DFT results

DFT-PBEsol gives Sn6SeTe5 in C2/m a shear modulus (Hill average) of 28.97 GPa, a Young's modulus (Hill average) of 72.36 GPa, a Poisson's ratio (Hill average) of 0.249, a longitudinal speed of sound in a polycrystal of 3.642 km/s, a transverse speed of sound in a polycrystal of 2.106 km/s and an elastic Debye temperature of 223.3 K.
DFT-r2SCAN predicts that La2AgIn3 in P3m1 (external pressure of 3 GPa) has a change in volume of -4.691 %.
DFT-HSE06 gives Mo2B3 in Imm2 (remark: without LO-TO splitting) a highest zone-center phonon of 824 cm⁻¹.
DFT-r2SCAN gives CaMg2PAs in P3m1 a formation energy of -1.14 eV per atom.